Computed values

formula	system	functional	remark	spin-up minus spin-down s-electron count in the atomic PAW sphere [electrons]	α minus β p-electron population in the atom's PAW sphere [electrons]	nd↑ − nd↓ in the atom's PAW sphere [electrons]
amorphous phase of In-Ga-Zn-O with 1:4:1 cation stoichiometry	In atom (neighbours O at 2.03, 2.09, 2.14, 2.24 and 2.46 Å; nearest metal Ga at 3.19 Å; 2.17 Å from the defect) at an O vacancy with one H 2.3 Å away (charge 0; as H on metal; the missing O was bonded to 1 In and 2 Ga; the metals nearest to the vacant site are Ga at 1.7 Å, Ga at 2.0 Å, In at 2.2 Å, Zn at 3.1 Å and Ga at 3.2 Å)	HSE06 on r2SCAN geometries	a learned potential made the glass; this form is never the stable one in HSE06	0.008	0.005	0.003